First-principles data

Compound, Space group, System, Method, Remark, Result
monoclinic HfO2, P21/c, "In on Hf's site next to N on O's site, charge +4, at a 3-fold site of O, C1 symmetry, local vibrational mode: the 2nd highest of 3, mainly a stretch of O-N", r2SCAN meta-GGA, the structure may be metastable in r2SCAN, fractional contribution of the defect's nitrogen atom to the kinetic energy of the mode 0.63; fractional contribution to the kinetic energy of the mode from one oxygen atom located 1.29 Å from the defect nitrogen 0.34
elemental silicon, -, "interstitial oxygen complexed with interstitial oxygen, charge 0, Cs symmetry, local vibrational mode: the 2nd highest of 4, an asymmetric Si-O-Si stretch", r2SCAN meta-GGA, -, proportion of the vibrational mode's kinetic energy carried by the other atom of the defect's O pair 0.74; kinetic energy distribution (KED) fraction for one silicon atom 1.62 Å from the defect's oxygen 0.15; kinetic energy distribution (KED) fraction for one silicon atom 1.65 Å from the defect's oxygen 0.08; fractional contribution of one of the defect's two oxygen atoms to the kinetic energy of the mode 0.02; displacement angle θ relative to ⟨111⟩ (other O of the two in the defect) 0 °
4H-SiC, P63mc, "Si on C's site, 4H polytype, charge 0, C3v symmetry, local vibrational mode: the highest of 2, mainly a stretch of Si-Si, in a phonon gap", r2SCAN meta-GGA, -, fractional contribution of the defect's silicon atom to the kinetic energy of the mode 0.44; fraction of the mode's kinetic energy on one Si atom 2.15 Å from the defect Si atom 0.26; kinetic-energy fraction of the mode carried by the higher-contributing of 2 Si atoms 2.14 Å from the defect's Si 0.10; mode localisation by kinetic energy fraction on the more weakly participating of 2 Si neighbours 2.14 Å from the defect's Si 0.03; angle between the c axis and the displacement of the defect Si atom 14 °
β-trisilicon tetranitride, -, "silicon antisite on the nitrogen site complexed with magnesium replacing silicon, charge +3, C1 but nearly Cs symmetry, local vibrational mode: the highest of 2, mainly a stretch of N-Si", r2SCAN meta-GGA, may depend on the cell's size and k-points; may lie within the host's longitudinal optical band, fractional contribution to the kinetic energy of the mode from one nitrogen atom located 1.67 Å from the defect silicon 0.57; fractional contribution of the defect's silicon atom to the kinetic energy of the mode 0.11
alpha-quartz silicon(IV) oxide, -, "interstitial sodium complexed with carbon replacing silicon, charge +1, C1 symmetry, local vibrational mode: the 5th highest of 5, in a phonon gap", r2SCAN meta-GGA, may lie within the host's longitudinal optical band, fractional contribution of the defect's carbon atom to the kinetic energy of the mode 0.17; fractional contribution to the kinetic energy of the mode from one oxygen atom located 1.36 Å from the defect carbon 0.15; fractional contribution to the kinetic energy of the mode from one oxygen atom located 1.37 Å from the defect carbon 0.14; normalised kinetic energy distribution (KED) weight of the Si atom contributing more to the mode out of 2 nearby 0.12; fractional contribution to the kinetic energy of the mode from one oxygen atom located 1.41 Å from the defect carbon 0.11; fractional contribution to the kinetic energy of the mode from one oxygen atom located 1.42 Å from the defect carbon 0.10